{"compound": "Rb2VF2Br4", "space_group": "I4/mmm", "method": "GGA-PBEsol", "remark": "without LO-TO splitting", "highest zone-center phonon [cm-1]": 672}
{"compound": "monoclinic NbMoS2Se2", "space_group": "Cm", "method": "rVV10", "remark": "without LO-TO splitting", "highest zone-center phonon [cm-1]": 363}
{"compound": "tetragonal Ni4CuAl5", "space_group": "P4/mmm", "method": "GGA-PBEsol", "remark": "without LO-TO splitting", "highest zone-center phonon [cm-1]": 376}
{"compound": "rhombohedral CoNi3Cu4", "space_group": "R3m", "method": "EAM (force field)", "remark": "without LO-TO splitting", "highest zone-center phonon [cm-1]": 304}
{"compound": "tetragonal Rb3Cd2Cl7", "space_group": "I4/mmm", "method": "GGA-PBEsol", "remark": "without LO-TO splitting", "highest zone-center phonon [cm-1]": 244}
{"compound": "tetragonal CoCu8", "space_group": "I4/mmm", "method": "MEAM (force field)", "remark": "without LO-TO splitting", "highest zone-center phonon [cm-1]": 230}
{"compound": "tetragonal Ti5TaIn4", "space_group": "P4/mmm", "method": "PET-OMat-S (machine-learned potential)", "remark": "without LO-TO splitting", "highest zone-center phonon [cm-1]": 226}
{"compound": "monoclinic SrIrCuO5", "space_group": "C2/c", "method": "MACE-MPA-0 (machine-learned potential)", "remark": "without LO-TO splitting", "highest zone-center phonon [cm-1]": 624}
{"compound": "tetragonal Na5HCl4", "space_group": "I4/mmm", "method": "SevenNet-l3i5 (machine-learned potential)", "remark": "without LO-TO splitting", "highest zone-center phonon [cm-1]": 634}
{"compound": "Sc5Pt4Zn", "space_group": "P4/mmm", "method": "GGA-PBEsol", "remark": "without LO-TO splitting", "highest zone-center phonon [cm-1]": 321}
{"compound": "Ca2PbBr6", "space_group": "C2/m", "method": "SevenNet-l3i5+D3(BJ) (machine-learned potential)", "remark": "without LO-TO splitting", "highest zone-center phonon [cm-1]": 211}
{"compound": "RhPt3In", "space_group": "Cmcm", "method": "GGA-PBEsol", "remark": "without LO-TO splitting", "highest zone-center phonon [cm-1]": 204}